DFT results

With HSE06 hybrid DFT, we obtain for V₃O₄ (#139) (lattice fixed to that of Ti₃O₄) (remark: doubtful) a computed band gap of 0.00 eV. Calculations on SbPTeSe₂ (#8) with HSE06+D3(BJ) yield a computed band gap of 0.33 eV. With HSE06 hybrid DFT, we obtain for CdIn₄Sb₄S (#160) a computed band gap of 0.27 eV. With r²SCANh, we obtain for Ba₄Zr₃PbO₁₂ (#229) (uniaxially strained by +1.6% along [111], zero transverse strain) a computed band gap of 3.57 eV. With HSE06 hybrid DFT, we obtain for NaAuO2 (C2/m) a computed band gap of 2.97 eV. With r2SCAN meta-GGA, we obtain for VFe₃ (#221) (uniaxially strained by +1% along [111]) (remark: doubtful) a computed band gap of 0.00 eV. Calculations on K₂TlVSe₄ (#121) (uniaxially strained by +2% along [001]) with DD-PBE0 yield a computed band gap of 2.44 eV. Calculations on half-Heusler ZrRuTe (uniaxially strained by +2.4% along [111]) with DSH yield a computed band gap of 1.38 eV. Calculations on InAlB2Sb4 (Pmm2) with AM05 yield a computed band gap of 0.00 eV. With BLYP, we obtain for SrMg₂SnSi (#107) a computed band gap of 0.00 eV. With DFT (PBEsol), we obtain for K₃H₂F (#164) a computed band gap of 3.39 eV. Calculations on Ba₂SrAs₂ (#164) (+1.5% (0001) biaxial strain, out-of-plane dimension fixed) with M06 yield a computed band gap of 1.59 eV. With HSE06 hybrid DFT, we obtain for Na₇LiTe₄ (#215) a computed band gap of 2.99 eV. With r²SCAN+D3(BJ)-ATM, we obtain for In₄SiGe₃O₁₄ (#166) a computed band gap of 2.16 eV. With r2SCAN meta-GGA, we obtain for KAlSbH (R3m) (-1% biaxial strain in the (0001) plane) a computed band gap of 2.02 eV. Calculations on BiInSb2Te6 (Imm2) with HSE06 hybrid DFT yield a computed band gap of 0.00 eV. Calculations on La₂AgSi (#225) with DFT-LDA yield a computed band gap of 0.00 eV. With HISS, we obtain for PtCu₂Al (#25) a computed band gap of 0.00 eV. With HISS+SOC, we obtain for Sc2HfInC (P4/mmm) (+1% uniaxial strain along [110]) a computed band gap of 0.00 eV. When YTaO4 (phase not stated) is measured, the optical gap is 5.2 eV (luminescence excitation spectrum). With RS-DDH, we obtain for YTaO₄ (#36) a computed band gap of 5.75 eV. Calculations on Rb₂SeCl₄IBr (#107) ((110) biaxial strain, ε = +1.2%) with r²SCANh yield a computed band gap of 2.47 eV. Experimentally, AgAlO2 (orthorhombic β, Pna21) has a band gap of 2.95 eV. Calculations on AgAlO₂ (#194) with GW (G0W0 from LDA) yield a computed band gap of 2.80 eV. Calculations on ZnCdTe2 (Pmc21) with HSEsol yield a computed band gap of 1.79 eV. Calculations on ScInSb₂Se₆ (#160) with BEEF-vdW yield a computed band gap of 0.48 eV. Calculations on Ti₃TaMoAl (#139) with vdW-DF-C09 yield a computed band gap of 0.00 eV. Calculations on CaMg₆La (#187) with WC yield a computed band gap of 0.00 eV. Calculations on NaLiTe (#131) with HSE06 hybrid DFT yield a computed band gap of 3.26 eV. With PBEsol+U, we obtain for SrCa3Zn2 (P4mm) a computed band gap of 0.00 eV. Calculations on Hf₃S₂SeTe₃ (#146) ((0001) biaxial strain, ε = -3%) with mBEEF yield a computed band gap of 0.00 eV. Calculations on In₃NSb₂ (#156) with r²SCAN+SOC yield a computed band gap of 0.00 eV. With HSE03, we obtain for GeSn₆C (#156) ((0001) biaxial strain, ε = +2.4%) a computed band gap of 0.00 eV. With WC, we obtain for Li₂MgZnN₂ (#160) a computed band gap of 1.40 eV.